Simulation summary

SmTbY₂N₄ (P2/m) | r2SCAN shifted to the HSE06 gap (remark: 4f levels left out) | computed excess of the optical onset over the energy gap 0.28 eV | photon energy at which the direct absorption coefficient reaches 10 μm⁻¹ 1.32 eV | optical absorption coefficient for vertical transitions at a wavelength of 589 nm 21 per μm | photovoltaic efficiency limit of a 0.5 μm film from direct optical transitions 23.6 %